## LaMoO3 (Pnma), temperature: 300
r2SCAN+U results
remark: without scattering by spins
phonon thermal conductivity κ$_{ph}$ in the direction where it is highest, from the Boltzmann equation with r2SCAN+U at room temperature: 5.42 W m-1 K-1
average κ$_L$ at room temperature without isotope scattering (r2SCAN+U, phonon BTE): 5.28 W m-1 K-1
lattice thermal conductivity along the a axis at room temperature from the Boltzmann transport equation with r2SCAN+U: 5.28 W m-1 K-1
lattice thermal conductivity along the b axis at room temperature (BTE, r2SCAN+U): 5.01 W m-1 K-1
c-axis lattice thermal conductivity at room temperature from the Boltzmann transport equation with r2SCAN+U: 5.42 W m-1 K-1

## rock-salt CaO
r2SCAN+U+rVV10 results
phonon thermal conductivity κ$_{ph}$ in the direction where it is highest, from the Boltzmann equation with r2SCAN+U at room temperature: 31.83 W m-1 K-1

## NiCu$_2$SiO$_5$ (C2/c), temperature: 300, grain: 20
r2SCAN+U results
remark: without scattering by spins
phonon thermal conductivity κ$_{ph}$ in the direction where it is highest, from the Boltzmann equation with r2SCAN+U at room temperature: 3.81 W m-1 K-1
average κ$_L$ at room temperature without isotope scattering (r2SCAN+U, phonon BTE): 2.66 W m-1 K-1
lattice thermal conductivity along the a axis at room temperature from the Boltzmann transport equation with r2SCAN+U: 2.27 W m-1 K-1
lattice thermal conductivity along the b axis at room temperature (BTE, r2SCAN+U): 1.87 W m-1 K-1
c-axis lattice thermal conductivity at room temperature from the Boltzmann transport equation with r2SCAN+U: 3.57 W m-1 K-1